Calculated properties

We ran the study of doping limits (r²SCAN, against HSE06's band edges) on rhombohedral CdLaAsO (R-3m, no. 166) and found that its p-type doping limit above the valence-band top is -0.70 eV.

When monoclinic aluminum tetraoxycarbide (Cc, no. 9) is calculated with DFT-r2SCAN, the bulk modulus is 139 GPa.

When orthorhombic IrPd$_2$SbTe$_2$ (Pnma, no. 62) is calculated with DFT-PBEsol, the shear modulus is 32 GPa and the Young's modulus is 88 GPa.

When wurtzite zinc(II) selenide (P6$_3$mc, no. 186) is calculated with NEVPT2, the energy of Co²⁺'s ⁴T1(F) band is 0.77 eV and the energy of Co²⁺'s ⁴T1(P) band is 2.32 eV.

We ran the study of adsorption in HSE06 (starting from r²SCAN+rVV10's structures) on the (100) surface of In3AlAs4 (P-43m) and found that its adsorption energy of H by HSE06 is 0.47 eV.

We ran a learned potential (on structures that it relaxed and DFT didn't) on NiAs-type vanadium monotelluride (P6$_3$/mmc, no. 194) (ion: H, by: interstitial, charge: 0, directions: 1) and found that its migration barrier for interstitial H in a neutral cell along the easiest path, by a learned potential is 0.46 eV.

When the (011) surface of Bi12RhTa2ReO28 (P1) is calculated with DFT-r2SCAN, the surface energy is 0.51 J/m2.

When monoclinic ScGdRb$_2$O$_4$ (P2/m, no. 10) is calculated with PBEsol, at the ground state's structure, the estimated depth of Ce³⁺'s 5d level below the conduction band is 0.06 eV.